Simulation summary

With PBEsol, we obtain for Au3CuNi10Ir2 in Pmmm a density of 13.81 g/cm³, a mean distance to the nearest neighbour of 2.538 Å, a lattice constant a of 5.222 Å, a lattice constant b of 5.275 Å, a lattice constant c of 7.095 Å and a mean distance from Cu to its 12 nearest neighbours of 2.549 Å. Calculations on the (110) surface of PtSi in I4/mcm (11.6 Å film) with AM05 (remark: doubtful: it includes the strain energy of another functional's geometry) yield a surface energy of 0.99 J/m2. With SevenNet-l3i5 (machine-learned potential), we obtain for AlGaInP3 in Cmc2_1 a volume of 22.6 Å³/atom. With r2SCAN, we obtain for a neutral Zn vacancy (next to 1 Ca, 6 Co and 7 Zn) in CaCo5Zn7 in C2 (26-atom cell) a mean outward shift of the defect site's first shell of neighbours of -0.021 Å and a largest shift of a host atom of 0.145 Å. Calculations on a neutral Sn-on-Pd antisite (site 3 of 4) in Pd9Sn2Bi in P4/mmm (24-atom cell) with r2SCAN yield a mean outward shift of the defect site's first shell of neighbours of -0.007 Å and a largest shift of a host atom of 0.028 Å. With PBEsol, we obtain for the (100) face of Pd2Ca4N in I4/mmm (9.3 Å film) a surface energy of 0.65 J/m2. With WC, we obtain for RhCs4O4 in I4/m (remark: not the ground state) a calculated band gap of 0.38 eV. Calculations on Ni_Co in CoTiSi in P-62m (1 in 9) with HSE06 yield a density of states within about 0.4 eV of the Fermi level of 0.339 states/eV per atom.